Calculated properties

RbIn (space group R$\bar{3}$m, No. 166), (0001)-oriented surface | r²SCAN | surface energy: 0.04 J/m²
BiWO$_4$ (space group Cmcm, No. 63) | r²SCAN | net magnetic moment: 0.00 μB per atom